DFT results

HSE06 gives C on Si's site in beta-Si3N4 (space group P63/m) (charge -3, spin 1/2, about C1 symmetry, nucleus: Si with 4 N at 1.71 to 2.13 Å and 1 C at 1.94 Å, 1.94 Å from the atom with the most spin) (remark: this charge is never the stable one; the isotropic part lacks core polarization) an isotropic part of the ²⁹Si hyperfine tensor of 28.2 MHz and a ²⁹Si anisotropic HFCC A_aniso (A∥ = A_iso + 2A_aniso) of 1.61 MHz.